Task: estimate the DFT (PBEsol) result for Ru randomly substituted for Mo in cubic molybdenum (Im-3m, cubic) (c = 12.0/100 per lattice site).
Answer: density of states at the Fermi level 0.83 states/(eV atom)

Q: What does DFT (r2SCAN) give for the Si_C defect near the SiO2/4H-SiC interface, polar-face model 3 (distance 0.5 Å into the 4H-SiC layer from interface 2, 4H-SiC C-face (000-1) / SiO2, site with 4 bonds to Si) (remark: one site in one model; includes a wider rearrangement of the stack; not converged with the cell's size; the same calculation in HSE06 missed its lab check)?
A: The transition level above valence band of 4H-SiC (+1/0) is 0.33 eV.

Q: What does HSE06 on r2SCAN geometries give for an In atom (bonded to 5 O; 3.77 Å from the defect) at an O vacancy with one H 2.3 Å away (charge -1; as H on metal; the missing O was bonded to 3 In; the metals nearest to the vacant site are In at 1.3 Å, In at 2.0 Å, In at 2.5 Å, In at 3.7 Å and In at 3.8 Å) in non-crystalline In-Ga oxide of metal composition In:Ga = 3:1 (remark: such values missed their lab check, which had only other elements; a learned potential made the glass; the structure isn't a minimum in HSE06; it may ionize in a larger cell; metals trap two of the electrons, and in HSE06 such forms are almost never as stable as charge +1)?
A: The quadrupole coupling C_Q of ¹¹⁵In is 142 MHz.

Task: estimate the HISS result for the N_i defect in alpha-aluminum oxide (R-3c, rhombohedral) (total spin moment of 1 μB in the +2 charge state and 2 μB in the +1 charge state) (remark: the same atoms are lower as another defect; a lower electronic state was found; such values missed their lab check).
Answer: relaxation energy (charge +2, from the geometry of charge +1) 2.96 eV and relaxation energy (charge +1, from the geometry of charge +2) 6.16 eV

Task: estimate the PBEsol on rescaled r2SCAN geometries result for a suspended (110)-oriented film, 2.29 nm in thickness, of cubic osmium monosilicide (Pm-3m, cubic) (number of atomic layers: 11, T: 300 K, transport axis: [001]) (remark: not checked against measurements).
Answer: ballistic conductance per width 17.4 G₀/nm, ballistic conductance per cross-sectional area 0.590 ×10¹⁵ S/m², ratio to the bulk's ballistic conductance per area 1.33 and ratio to the bulk's conductivity (at the same constant relaxation time) 0.941

Task: estimate the DFT (r2SCAN) result for the C_Si–Ge_Si complex in β-silicon nitride (P63/m, hexagonal) (net magnetization 1 μB (q = +1), 0 μB (q = 0), metastable geometry for q = 0) (remark: other motions may carry the capture; one vibration describes it poorly; from an extrapolated curve; such barriers missed their lab check, and real ones can be far lower).
Answer: Marcus capture barrier (electron capture at charge +1) 2.48 eV

Q: What does RPBE give for interstitial Cu at the Σ3 (112)[1-10] symmetric tilt grain boundary in rock-salt TiN (one impurity atom per 0.88 nm²) (remark: not checked against measurements)?
A: The Rice-Wang change in the work of separation per solute atom (negative if embrittling) (solute at its most stable site on either fracture surface) is -1.07 eV.

Q: What does LAK on r2SCAN geometries give for a Zn atom (with a share of the trapped electrons; neighbours O at 1.99, 2.02 and 2.13 Å; nearest metal Zn at 2.50 Å; 1.62 Å from the defect) at an O vacancy (charge 0; the missing O was bonded to 1 In and 2 Zn; nearest metals Zn at 1.6 Å, Zn at 1.6 Å, In at 2.1 Å, Zn at 2.8 Å and In at 3.0 Å) in non-crystalline In–Ga–Zn oxide with [In]:[Ga]:[Zn] = 1:1:2 (remark: such values missed their lab check; a learned potential made the glass)?
A: The quadrupole coupling C_Q of ⁶⁷Zn is 14.8 MHz and the field-gradient asymmetry η is 0.67.

Task: estimate the DFT (r2SCAN) result for vacancy-mediated migration of Pt in hexagonal Ti2AlN (P63/mmc, hexagonal) (replacing aluminum, with an aluminum-site vacancy as its partner).
Answer: Bader charge of Pt (in the lowest state) -2.69 e, magnetic moment of Pt (in the lowest state) 0.03 μB, relaxation volume (in the lowest state) -1.0 Å³, shortest Pt-Ti distance (in the lowest state) 2.80 Å and shortest Pt-Al distance (in the lowest state) 2.83 Å

Q: What does r2SCAN on HSE06 geometries give for the Ta_Hf–Y_Hf complex in o-hafnia (Pca21, orthorhombic) (charge +1, spin 1/2, about C1 symmetry, nucleus: O with 3 Hf at 2.09 to 2.17 Å and 1 Y at 3.04 Å, 2.7 Å from the atom with the most spin) (remark: the electron may be partly the host's own; in a test radical the isotropic part was over 25% off the all-electron value)?
A: The isotropic ¹⁷O hyperfine coupling a is -11.0 MHz and the axial ¹⁷O hyperfine coupling b (A∥ = a + 2b) is -10.9 MHz.

Q: What does PBEsol on r2SCAN geometries give for substitutional tin on an nickel site in a-Ni60Nb40 (sample mean, one value per site) (remark: not checked against measurements; a learned potential made the glass; only 2 sites gave a value)?
A: The substitution energy (against bulk Sn and bulk Ni) is 0.78 eV.

Q: What does LAK on r2SCAN geometries give for a Ga atom (bonded to 5 O; to 4 O without the defect; 3.99 Å from the defect) at an O vacancy holding one H (charge -1; as H on metal; the missing O was bonded to 1 In and 3 Zn; nearest metals Zn at 1.7 Å, Zn at 1.9 Å, In at 2.0 Å, Zn at 2.1 Å and Zn at 3.3 Å) in amorphous In-Ga-Zn oxide (In:Ga:Zn = 3:1:2) (remark: such values missed their lab check; a learned potential made the glass; it may ionize in a larger cell; metals trap two of the electrons, and in HSE06 such forms are almost never as stable as charge +1)?
A: The quadrupole coupling C_Q of ⁷¹Ga is 21.9 MHz.